{"compound": "B2NP", "space_group": "#160", "system": "(0001) biaxial strain, ε = +1%", "method": "DFT-PBE", "remark": "without LO-TO splitting", "highest zone-center phonon [cm⁻¹]": 964}
{"compound": "vanadium oxide (V2O5)", "space_group": "#139", "system": "constrained to the Ta2O5 lattice", "method": "DFT-r2SCAN", "magnetic moment [μB per atom]": 0.00}
{"compound": "cubic Co3O4", "experiment": "ordered moment = 3.4 μB (spinel, for Co, neutron diffraction)", "method": "DFT-PBEsol", "largest spin moment on one atom [μB]": 2.007}
{"compound": "Bi5Sb3Te12", "space_group": "#6", "method": "DFT-r2SCAN", "remark": "doubtful", "hole mass (harmonic mean over directions) [m_e]": 0.443}
{"compound": "HfZrSi2O8", "space_group": "I-4m2", "system": "+2.4% uniaxial strain along [100], other dimensions held", "method": "PET-MAD-S 1.6 (machine-learned potential)", "energy relative to the unstrained cell [meV/atom]": 7.554, "uniaxial stress, positive in tension [GPa]": 8.864}
{"compound": "CdHgBr4", "system": "sheet, +0.8% uniaxial strain in its plane, at right angles to a shortest lattice vector", "method": "DFT-PBE", "lattice constant a [Å]": 4.081, "lattice constant b [Å]": 7.169, "mean distance to the nearest neighbour [Å]": 2.835, "height between the outermost atoms [Å]": 3.159, "shortest distance from Br to its first shell of neighbours [Å]": 2.821, "longest distance from Br to its first shell of neighbours [Å]": 2.903}
{"compound": "intermetallic SnPb7", "space_group": "#25", "method": "DFT (LDA)", "volume [Å³ per atom]": 36.6}
{"compound": "platinum mercury oxide (Pt3HgO6)", "space_group": "#65", "method": "MACE-MPA-0 (machine-learned potential)", "shear modulus (Hill average) [GPa]": 60.47, "Young's modulus (Hill average) [GPa]": 162.9, "Poisson's ratio (Hill average)": 0.347, "longitudinal speed of sound in a polycrystal [km/s]": 4.683, "transverse speed of sound in a polycrystal [km/s]": 2.266, "elastic Debye temperature [K]": 327.3}
{"compound": "cadmium sulfide (CdS)", "space_group": "#186", "system": "constrained to the CdSe lattice", "experiment": "unstrained CdS (hexagonal, P63mc): bulk modulus = 59 GPa (293 K, polycrystal average from single-crystal data)", "method": "Stillinger-Weber (force field)", "bulk modulus [GPa]": 45}
{"compound": "Cd6S5Se", "space_group": "#156", "method": "DFT-PBE", "remark": "doubtful: it includes the strain energy of another functional's geometry", "formation energy [eV per atom]": -0.64}
{"compound": "Hg2SSe", "space_group": "#8", "method": "DFT-PBEsol", "volume [Å³ per atom]": 27.3}
{"compound": "titanium iridium niobium oxide (TiIr2NbO8)", "space_group": "#65", "system": "at a pressure of 12 GPa", "method": "DFT-r2SCAN", "lattice constant a [Å]": 6.398, "lattice constant b [Å]": 6.417, "lattice constant c [Å]": 6.180, "density [g/cm³]": 8.551, "mean distance to the nearest neighbour [Å]": 1.959, "shortest distance from Ti to its first shell of neighbours [Å]": 1.930}